First-principles data

## loss of O⁻ from ReO<sub>3</sub>F on gas-phase electron attachment to leave neutral ReO<sub>2</sub>F
ωB97M-V//ωB97X-D3(BJ) results
remark: not checked against measurements
thermodynamic energy threshold E<sub>thr</sub> at 0 K: 4.18 eV

## clean W(110), reaction MoOCl4 → MoOCl3* + Cl* at a full inhibitor layer of bis(dimethylamino)dimethylsilane (bound by SiMe2(NMe2)2 → SiC4H12N* + C2H6N*; 1.3 per nm²), surface cell area 1.48 nm², p = 10 Pa
transition-state theory on optB88-vdW//r2SCAN+rVV10 results
remark: not checked against measurements; from a constrained structure, not a true saddle; other bonds change too; with estimated vibrations
log10 of the net rate per site in s⁻¹ at 250 °C, ignoring competing reactions: 4.2
log10 of the net rate per site in s⁻¹ at 400 °C, ignoring competing reactions: 4.1
log10 of the net rate per site in s⁻¹ at 550 °C, ignoring competing reactions: 4.1

## the gas-phase dissociative electron attachment e⁻ + Ru(CO)4(NH3) → Ru(CO)3(NH3)⁻ + CO
ωB97M-V//ωB97X-D3(BJ) results
remark: not checked against measurements
thermodynamic energy threshold E<sub>thr</sub> at 0 K: 0.59 eV

## a-Si<sub>3</sub>N<sub>4</sub> slab terminated by NH<sub>2</sub> (4.3 nm⁻²) and NH (4.3 nm⁻²), tetrakis(dimethylamido)hafnium adsorbed on a full inhibitor layer of 1,2,4-triazole (bound by triazole + NH2* → C2H2N3* + NH3; 3.4 per nm²), less one molecule per cell,, surface cell area 1.16 nm²
ωB97M-V//r2SCAN+rVV10 results
remark: not checked against measurements; one patch of a glass that a learned potential made; the slab has a lower form
non-dissociative adsorption energy (negative if bound): -1.58 eV

## clean Ru(0001), reaction [C6H17N2Si]* + CoCp(CO)2 → [C6H17N2Si]Co(C5H5)(CO)* + CO (CoCp(CO)2 = dicarbonyl(cyclopentadienyl)cobalt) at a full inhibitor layer of bis(dimethylamino)dimethylsilane (bound by SiMe2(NMe2)2 → SiC6H17N2* + ½ H2; 1.9 per nm²), surface cell area 1.57 nm²
r2SCAN+rVV10 results
remark: its electronic state is in doubt
partial charge of the reacting N atom at the transition state from Bader analysis: -1.42 e
partial charge of the reacting Co atom at the transition state from Bader analysis: 0.86 e
partial charge of the reacting C atom at the transition state from Bader analysis: 1.04 e

## amorphous In2O3, In atom (bonded to 6 O at 2.07 to 2.27 Å), defect-free, quenched sample 3
HSE06 on r2SCAN geometries results
remark: such values missed their lab check, which had only other elements; a learned potential made the glass
¹¹⁵In quadrupole coupling C_Q (eQV_zz/h): -157 MHz

## cubic RuAl (No. 221), vacancy-assisted Pt migration, substitutional on the Ru site, paired with a Ru vacancy, chemical potentials limited by the elemental phases or spontaneous vacancy formation, competing compounds neglected
PBEsol on r2SCAN geometries results
remark: the same calculation in r2SCAN missed its lab check; diffusion in real samples may be far faster
Q with thermal equilibrium vacancies (Ru-rich limit): 4.18 eV
Q with thermal equilibrium vacancies (Al-rich limit): 2.92 eV

## complex between the products Mo(OOH)F<sub>5</sub> and HF of the gas-phase MoF<sub>6</sub> + H<sub>2</sub>O<sub>2</sub> protolysis, total electron spin 0
ωB97X-D3(BJ) results
relative entropy at 298 K and 1 bar (vs. separated reactants): -145.4 J/(mol K)
Hirshfeld group charge Q of the atoms originating from the first reactant: -0.16 e